{"formula": "La3Co4Sn13", "sg": "Pm-3n", "case": "In substituting for Sn (12-fold site), 1 in 26", "xc": "GGA-PBE", "remark": "doubtful", "density of states within about 0.4 eV of the Fermi energy [states/eV per atom]": 0.405}
{"formula": "TiIrO4", "sg": "P-421m, tetragonal", "case": "point defect v(O)[0] (next to 1 Ir and 2 Ti), 24 atoms/cell", "xc": "GGA-PBEsol", "density of states within about 0.4 eV of the Fermi energy [states/eV per atom]": 0.373}
{"formula": "Zr2TaAu", "sg": "Ama2, orthorhombic", "xc": "GGA-PBEsol", "density of states within about 0.4 eV of the Fermi energy [states/eV per atom]": 0.697, "mixing enthalpy with respect to Pm-3n Zr3Au and Pm-3n Ta3Au [meV per atom]": 0.631}
{"formula": "NiSi2 (nickel disilicide)", "sg": "Fm-3m, cubic", "case": "point defect As(Si), site fraction 1/16", "xc": "GGA-PBEsol", "density of states within about 0.4 eV of the Fermi energy [states/eV per atom]": 0.292}
{"formula": "Sb4As3Br3", "sg": "P-1, triclinic", "xc": "rev-vdW-DF2", "density of states within about 0.4 eV of the Fermi energy [states/eV per atom]": 0.216}
{"formula": "BaPt5", "sg": "P6/mmm, hexagonal", "case": "point defect La(Ba), 25% La doping, -1.5% biaxial strain in the (0001) plane", "xc": "GGA-PBE", "density of states within about 0.4 eV of the Fermi energy [states/eV per atom]": 0.705}
{"formula": "B20 nickel monosilicide", "xc": "revPBE", "density of states within about 0.4 eV of the Fermi energy [states/eV per atom]": 0.385}
{"formula": "Ta2WMoP4", "sg": "Amm2, orthorhombic", "case": "point defect As(P) (next to 1 Mo, 4 Ta and 1 W), site fraction 1/12", "xc": "r²SCAN", "density of states within about 0.4 eV of the Fermi energy [states/eV per atom]": 0.323}